First-principles data

crystal, symmetry, case, functional, remark, result
In3PAs2, Imm2, -, GFN1-xTB (tight binding), -, Debye characteristic temperature from elastic data 200.9 K
MgSnAs2, No. 160, +1.5% uniaxial strain along [11-20], PBEsol, -, average lateral strain -0.521 %
Sc2GaAlN4, No. 156, +1.6% biaxial strain in the (0001) plane, PBEsol, -, "calculated direct gap Eg,dir 2.554 eV"
Ag2InSn, Cmmm, -1% biaxial strain in the (010) plane, r²SCAN, -, lattice parameter a 6.118 Å; unit-cell parameter b 8.738 Å; c-axis lattice parameter 3.123 Å; density ρ 8.936 g/cm³; mean nearest-neighbor separation 3.059 Å; shortest bond length from Sn to its first coordination sphere 3.059 Å
CsCl-type CoSi, Pm-3m, -, PBE, -, magnetic moment per atom 0.26 μ_B/atom
In5P2As2Sb, No. 44, +3% biaxial strain in the (001) plane, PBE, -, strain energy per atom 10.78 meV/atom; mean in-plane normal stress in the tension-positive convention 1.899 GPa
CdSn3Cu2O6, No. 99, -, MACE-MPA-0 (machine-learned potential), doubtful: it includes the strain energy of another functional's geometry, formation enthalpy -1.02 eV per atom
Li2BiVO6, P4/m, -, r²SCAN, doubtful, calculated band gap Eg 0.00 eV
Pd6GeSi2, No. 174, +3% biaxial strain in the (0001) plane, r²SCAN, "doubtful: the k-mesh, or the interpolation on it, may be too coarse", N(E) within ~0.2 eV of EF 0.216 states/eV per atom
Cu3Te2Se, P-6m2, -, PBE, -, volume per atom 24.9 Å^3/atom
Si3CGe2, No. 156, +3% biaxial strain in the (0001) plane, optB88-vdW, -, N(E) within ~0.2 eV of EF 0.082 states/eV per atom
MoO3-II, -, -, rev-vdW-DF2, -, energy difference ΔE with respect to the Cmcm phase -17.53 meV/atom
TaTe4, No. 124, -, r²SCAN, -, formation enthalpy -0.28 eV per atom
Sb2SeTe2, R3m, -1% uniaxial strain along [11-20], r2SCAN+D3(BJ), -, average lateral strain 0.341 %
TiCo2Ta, P4/mmm, +1.2% shear strain between [001] and [110], EAM (force field), -, strain energy per atom 0.513 meV/atom; stress in shear 0.990 GPa
Pb2ZrSnO6, Amm2, -, PBEsol, -, CBM effective mass 0.47 m0
HfCo5NiGe6, No. 35, +0.75% uniaxial strain along [100], SevenNet-l3i5 (machine-learned potential), -, "strain energy per atom 0.370 meV/atom; uniaxial stress (+ tensile, − compressive) 1.186 GPa"
GeSi2, Imm2, -0.8% biaxial strain in the (001) plane, GFN1-xTB (tight binding), -, strain energy per atom 1.136 meV/atom; mean in-plane normal stress in the tension-positive convention -1.008 GPa
ZrTaSiGe, No. 25, -, PET-MAD-S 1.6 (machine-learned potential), without LO-TO splitting, highest Γ-point phonon frequency 361 cm⁻¹
Li2PtSb, No. 216, -, PET-OMAD-S (machine-learned potential), -, bulk elastic modulus 84 GPa
GaAl5As6, No. 25, -1.5% biaxial strain in the (001) plane, PBE, -, "calculated direct gap Eg,dir 1.468 eV"
SnSi5C6, No. 156, -, LDA, -, volume per atom 11.1 Å^3/atom
TaVN2, Imm2, -, PBE, -, longest center-to-vertex distance in the V coordination polyhedron 2.217 Å
ZnGeN2, No. 166, -, vdW-DF2, -, minimum optical phonon frequency ω_min at the Γ point (imaginary modes negative) 48.20 cm⁻¹